Computed values

Task: estimate the r²SCAN result for Sc2Ag2Ga3 (space group Cmcm).
Answer: Re εr at 633 nm wavelength -1.9 and imaginary part of the dielectric function at 633 nm 20

Task: estimate the r²SCAN result for orthorhombic V2Ni5Ru (space group Pbam).
Answer: Re εr at 633 nm wavelength -8.6 and imaginary part of the dielectric function at 633 nm 50

Q: What does r²SCAN give for hexagonal Sm2Mn3Cu9P7 (space group P-6)?
A: The Re εr at 633 nm wavelength is 9.9 and the imaginary part of the dielectric function at 633 nm is 21.

Q: What does r²SCAN give for Sc3GeC (space group Pm-3m)?
A: The Re εr at 633 nm wavelength is 7.6 and the imaginary part of the dielectric function at 633 nm is 15.

Q: What does r²SCAN give for hexagonal Zr6NiSi2 (space group P-62m)?
A: The Re εr at 633 nm wavelength is 1.3 and the imaginary part of the dielectric function at 633 nm is 18.

Task: estimate the r²SCAN result for tetragonal La2MgPd3Si4 (space group P-4m2).
Answer: Re εr at 633 nm wavelength -0.16 and imaginary part of the dielectric function at 633 nm 16

Task: estimate the r²SCAN result for tetragonal YSc4Pt5 (space group P4/mmm).
Answer: Re εr at 633 nm wavelength -6.5 and imaginary part of the dielectric function at 633 nm 8.2

Task: estimate the r²SCAN result for tetragonal VRuPt2 (space group P4/mmm).
Answer: Re εr at 633 nm wavelength 1.0 and imaginary part of the dielectric function at 633 nm 48

Q: What does r²SCAN give for tetragonal SrPdSi3 (space group I4mm)?
A: The Re εr at 633 nm wavelength is 0.00 and the imaginary part of the dielectric function at 633 nm is 11.

Task: estimate the r²SCAN result for tetragonal SrPdIn2Si (space group I4mm).
Answer: Re εr at 633 nm wavelength 8.8 and imaginary part of the dielectric function at 633 nm 25

Q: What does r²SCAN give for ZrPdGa (space group P63/mmc)?
A: The Re εr at 633 nm wavelength is 2.2 and the imaginary part of the dielectric function at 633 nm is 18.

Task: estimate the r²SCAN result for monoclinic Ta5Nb2W5 (space group C2/m).
Answer: Re εr at 633 nm wavelength -0.96 and imaginary part of the dielectric function at 633 nm 21

Task: estimate the r²SCAN result for hexagonal Mg4RhPtIn2 (space group P-6m2).
Answer: Re εr at 633 nm wavelength -2.1 and imaginary part of the dielectric function at 633 nm 16

Q: What does r2SCAN+rVV10 give for orthorhombic ordered La2AsTe0.5S0.5 (space group Imma)?
A: The Re εr at 633 nm wavelength is 6.3 and the imaginary part of the dielectric function at 633 nm is 1.5.

Task: estimate the r²SCAN result for Ca4Ni (space group Pm-3m).
Answer: Re εr at 633 nm wavelength -7.8 and imaginary part of the dielectric function at 633 nm 8.4

Q: What does r²SCAN give for monoclinic CaAg3Al3 (space group P2_1/m)?
A: The Re εr at 633 nm wavelength is -6.4 and the imaginary part of the dielectric function at 633 nm is 28.

Task: estimate the r²SCAN result for SrCu3 (space group P63/mmc).
Answer: Re εr at 633 nm wavelength -8.2 and imaginary part of the dielectric function at 633 nm 6.6

Q: What does r²SCAN give for Ca2Ru2As2N (space group C2/m)?
A: The Re εr at 633 nm wavelength is -0.46 and the imaginary part of the dielectric function at 633 nm is 14.

Q: What does r²SCAN give for Zr4Cu2C (space group Fd-3m)?
A: The Re εr at 633 nm wavelength is -0.56 and the imaginary part of the dielectric function at 633 nm is 20.

Task: estimate the r²SCAN result for cubic AuZnIn (space group F-43m).
Answer: Re εr at 633 nm wavelength -17 and imaginary part of the dielectric function at 633 nm 8.8

Q: What does r²SCAN give for cubic Fe3Al (space group Pm-3n)?
A: The Re εr at 633 nm wavelength is -6.9 and the imaginary part of the dielectric function at 633 nm is 21.

Q: What does r²SCAN give for Ca2RuZn3 (space group R-3m)?
A: The Re εr at 633 nm wavelength is -2.5 and the imaginary part of the dielectric function at 633 nm is 21.

Task: estimate the r2SCAN+rVV10 result for tetragonal HgSnAs2 (space group I-42d).
Answer: Re εr at 633 nm wavelength 6.6 and imaginary part of the dielectric function at 633 nm 13

Task: estimate the r2SCAN+rVV10 result for monoclinic BaAu2Bi2 (space group P2_1/m).
Answer: Re εr at 633 nm wavelength 1.8 and imaginary part of the dielectric function at 633 nm 16

Q: What does r²SCAN give for PtB (space group I4/mmm)?
A: The Re εr at 633 nm wavelength is 11 and the imaginary part of the dielectric function at 633 nm is 14.

Task: estimate the r²SCAN result for tetragonal Pd7AgSb2 (space group I4/mmm).
Answer: Re εr at 633 nm wavelength -6.4 and imaginary part of the dielectric function at 633 nm 16

Task: estimate the r²SCAN result for YPt3B (space group P21/m).
Answer: Re εr at 633 nm wavelength -0.20 and imaginary part of the dielectric function at 633 nm 21

Task: estimate the r²SCAN result for hexagonal MgNi6As4 (space group P-6m2).
Answer: Re εr at 633 nm wavelength -0.25 and imaginary part of the dielectric function at 633 nm 14

Q: What does r²SCAN give for Os2MnAl (space group Fm-3m)?
A: The Re εr at 633 nm wavelength is 16 and the imaginary part of the dielectric function at 633 nm is 31.

Q: What does r²SCAN give for Y6As2P3S (space group C2/m)?
A: The Re εr at 633 nm wavelength is 9.5 and the imaginary part of the dielectric function at 633 nm is 7.2.

Q: What does r²SCAN give for Ca2Ir5InB2 (space group P4/mbm)?
A: The Re εr at 633 nm wavelength is 4.9 and the imaginary part of the dielectric function at 633 nm is 17.

Q: What does r²SCAN give for YMgNi4Sn2 (space group R-3m)?
A: The Re εr at 633 nm wavelength is -4.7 and the imaginary part of the dielectric function at 633 nm is 12.